Crystal, System, Functional, Relaxation of the top interlayer spacing (negative if it contracts) [%]
clean Si-terminated MoSi2(112) surface (C11b), "cleaved so that the top layer lies 0.67 Å above the next layer, (Si), 1×1 cell", r2SCAN meta-GGA, -36.3
"Pnma Ru2Si(010) with a flat, clean surface", (1×1) slab, r2SCAN meta-GGA, -1.5
"Ru-terminated CsCl-type RuAl(100) with a flat, clean surface", primitive surface cell, r2SCAN meta-GGA, -5.6
"flat (100) face of LaSi2 in the ThSi2 structure, with no adatoms or overlayer", (1×1) slab, r2SCAN meta-GGA, -4.1
"hcp Ru(10-10) with a flat, clean surface", "cut with its top layer 0.78 Å above the next, primitive surface cell", r2SCAN meta-GGA, -12.5
"aluminum-terminated Os2Al3-type Ru2Al3(101) with an atomically flat, uncontaminated surface", "cut with its top layer 0.58 Å above the next (Al) layer, termination variant 1, primitive surface cell", r2SCAN meta-GGA, -43.0
"aluminum-terminated CsCl-type RhAl(100) with an atomically flat, uncontaminated surface", (1×1) slab, r2SCAN meta-GGA, -6.7
"Mo/Si-terminated A15 Mo3Si(100) with a flat, clean surface", (1×1) slab, r2SCAN meta-GGA, -30.4
"Si-terminated C54 TiSi2(011) with a flat, clean surface", "cut with its top layer 0.96 Å above the next (Ti) layer, primitive surface cell, with a the shortest axis and c the longest", r2SCAN meta-GGA, -9.2
"Si-terminated MnP-type IrSi(001) with a flat, clean surface", "cut with its top layer 0.79 Å above the next (Si) layer, primitive surface cell", r2SCAN meta-GGA, -5.5
"C40 TaSi2(0001) with a flat, clean surface", (1×1) slab, r2SCAN meta-GGA, 1.2
"Al-terminated θ-CuAl2(110) with a flat, clean surface", "cleaved so that the top layer lies 0.77 Å above the next layer, (Cu), 1×1 cell", r2SCAN meta-GGA, -36.1